HSE gives normal Zn-O bond near the interface of a-HfO$_2$ on a-In$_3$GaZn$_2$O$_8$ (0.9 Å into the amorphous HfO2 from interface 1, total charge 0, reaction: Zn-O + H2 → Zn-H + H-O) (remark: one path at one site in one model; the bonds that change differ from those named; not checked against measurements) an energy of the initial state relative to the neutral site alone and H2 in the gas of 0.44 eV, an energy of the transition state relative to the neutral site alone and H2 in the gas of 1.53 eV and an energy of the final state relative to the neutral site alone and H2 in the gas of 0.52 eV.
HSE predicts that an O vacancy near the o-Hf$_{0.5}$Zr$_{0.5}$O$_2$(100)/a-SiO$_2$ interface (0.7 Å into the orthorhombic Hf0.5Zr0.5O2 from interface 1, total charge 0, reaction: the O vacancy + H2 → 2 H on its cations) (remark: one path at one site in one model; the start was held apart, and is no minimum; the H2 is bound to the site; not checked against measurements) has an energy of the initial state relative to the neutral site alone and H2 in the gas of 0.74 eV.
HISS predicts that an O vacancy near the interface of amorphous Al2O3 on amorphous SiO2 (0.9 Å into the amorphous SiO2 from interface 1, total charge 0, reaction: Si-Si + H2 → Si-H + H-Si) (remark: one path at one site in one model; not checked against measurements) has an energy of the initial state relative to the neutral site alone and H2 in the gas of 0.02 eV, an energy of the transition state relative to the neutral site alone and H2 in the gas of 2.87 eV and an energy of the final state relative to the neutral site alone and H2 in the gas of 0.86 eV.
r²SCAN gives normal Ga-O bond near the interface of a-HfO$_2$ on a-InGaZnO$_4$ (1.4 Å into the amorphous InGaZnO4 from interface 2, total charge 0, reaction: among the atoms of Ga-O + H2, a step that breaks Ga-O and H-H and forms Ga-O, In-H, Zn-O and O-H) (remark: one path at one site in one model; not checked against measurements) an energy of the initial state relative to the neutral site alone and H2 in the gas of 1.46 eV and an energy of the final state relative to the neutral site alone and H2 in the gas of 1.34 eV.
RPBE predicts that a regular Hf-O bond near the interface of amorphous HfO2 on monolayer MoS2 (2.1 Å into the amorphous HfO2 from interface 1, total charge 0, reaction: Hf-O + H2 → Hf-H + H-O) (remark: one path at one site in one model; not checked against measurements) has an energy of the initial state relative to the neutral site alone and H2 in the gas of 0.94 eV, an energy of the transition state relative to the neutral site alone and H2 in the gas of 1.47 eV and an energy of the final state relative to the neutral site alone and H2 in the gas of 1.36 eV.
HSE predicts that V_O near the a-Al$_2$O$_3$/a-InGaZn$_4$O$_7$ interface (2.6 Å into the amorphous InGaZn4O7 from interface 2, total charge 0, reaction: the O vacancy + H2 → 2 H on its cations) (remark: one path at one site in one model; the start differs between HSE06 and r2SCAN; not checked against measurements) has an energy of the initial state relative to the neutral site alone and H2 in the gas of 0.70 eV.
HSE predicts that a regular Si-Si bond near the interface of SiO2 on Si(001) (model 3) (1.6 Å into the Si from interface 1, total charge 0, reaction: Si-Si + H2 → Si-H + H-Si) (remark: one path at one site in one model; the reactants have a lower arrangement; not checked against measurements) has an energy of the initial state relative to the neutral site alone and H2 in the gas of 0.80 eV.
HSE gives an O vacancy near the interface of amorphous SiO2 on amorphous InGaZnO4 (model 2) (3.4 Å into the amorphous InGaZnO4 from interface 2, total charge 0, reaction: the O vacancy + H2 → 2 H on its cations) (remark: one path at one site in one model; not checked against measurements) an energy of the initial state relative to the neutral site alone and H2 in the gas of 0.65 eV, an energy of the transition state relative to the neutral site alone and H2 in the gas of 1.21 eV and an energy of the final state relative to the neutral site alone and H2 in the gas of 0.40 eV.